At the PBEsol on r2SCAN geometries level, a Pt interstitial defect (Pt_i) in W2C (space group P-31m) (remark: not checked against measurements) shows an E_sol(Pt) vs. bulk Pt of 4.52 eV. At the RPBE on r2SCAN geometries level, a Ga substitutional on N (Ga_N) in Ta4N3 (space group I4/mmm) (rocksalt superstructure with ordered vacancies, minimum over the inequivalent sites) (remark: not checked against measurements) shows a heat of solution of gallium (references: bulk Ga, N2) of 5.86 eV. According to RPBE on r2SCAN geometries, an Ag substitutional on C (Ag_C) in Ta2AlC (space group P63/mmc) (remark: not checked against measurements) has an Ag impurity formation energy, referenced to bulk Ag and diamond of 8.47 eV. According to RPBE on r2SCAN geometries, Mg on Si's site in Ni3Si (space group Pm-3m) (rich limits set by the pure elements or spontaneous vacancies, ignoring other compounds) (remark: not checked against measurements) has a Mg impurity formation energy in the Ni-rich limit, referenced to bulk Mg of -0.23 eV and a Mg impurity formation energy in the Si-rich limit, referenced to bulk Mg of 1.48 eV. At the optB86b-vdW on r2SCAN geometries level, a Na substitutional on Si (Na_Si) in RuSi (space group Pm-3m) (chemical potentials bounded by the elemental phases or spontaneous vacancy formation, competing compounds not considered) (remark: not checked against measurements; may not be converged with the cell's size) shows a Na impurity formation energy in the Ru-rich limit, referenced to bulk Na of 0.75 eV and a Na impurity formation energy in the Si-rich limit, referenced to bulk Na of 1.35 eV. At the RPBE on r2SCAN geometries level, a Co substitutional on B (Co_B) in HfB2 (space group P6/mmm) (chemical potentials bounded by the elemental phases or spontaneous vacancy formation, competing compounds not considered) (remark: not checked against measurements; may not be converged with the cell's size) shows a Co impurity formation energy in the Hf-rich limit, referenced to bulk Co of 1.16 eV and a Co impurity formation energy in the B-rich limit, referenced to bulk Co of 2.62 eV. According to optB86b-vdW on r2SCAN geometries, a Li substitutional on Zr (Li_Zr) in ZrSi2 (space group Cmcm) (remark: not checked against measurements) has a defect formation energy of dissolved Li, chemical potentials fixed by bulk Li and bulk Zr of 2.36 eV. According to DFT-r2SCAN, one C atom captured by the Si monovacancy in TiSi2 (space group Cmcm) (lowest-energy Si site, 2 Si + 2 Ti neighbours of C, energy includes creating the Si vacancy, C referenced to diamond, removed Si to its pure element) (remark: not checked against measurements) has a dissolution energy neglecting zero-point vibrations of 1.99 eV.